First-principles data

V4C3 (Cmmm, no. 65) by r²SCAN => atomic volume 9.9 A^3/atom
Cu3AsTe4 (I-42m), (112) surface by r²SCAN => surface energy per unit area 0.31 J/m2
La3As2S (Immm, no. 71) by r²SCAN => atomic volume 28.4 A^3/atom
(10-12)-oriented Ca2H3Br surface (P-3m1, no. 164) by r²SCAN => surface energy per unit area 0.49 J/m2
RuSc3Si3 (Pnma, no. 62) by r²SCAN => atomic volume 17.1 A^3/atom
quadruple perovskite Cr4Cu3YO12 by r²SCAN+U => energy of the lowest non-altermagnetic order relative to the lowest altermagnetic order -25.1 meV per magnetic atom
layered RhLiO2 by r²SCAN => atomic volume 9.4 A^3/atom
zinc-blende BeS by r²SCAN+rVV10 => bulk elastic modulus 99 GPa; vs expt.: bulk modulus = 105 GPa
(100)-oriented V4CuLi3O12 surface (C2, no. 5) by r²SCAN => surface energy per unit area 0.60 J/m2
AlMn4V3 (Pmmm, no. 47), bands: pbesol by PBEsol+Gutzwiller => Gutzwiller mass enhancement m*/m 1.22, Gutzwiller linear specific-heat coefficient γ per f.u. 27.8 mJ/(mol K²), r.m.s. on-site magnetic moment per Cartesian component at the largest-moment site (Gutzwiller method) 1.87 μ_B
CaSi7N10 (Pc) by r²SCAN => magnetic moment 0.00 μB per atom
(100)-oriented orthorhombic FeBiO3 surface by r²SCAN+U => surface energy per unit area 0.84 J/m2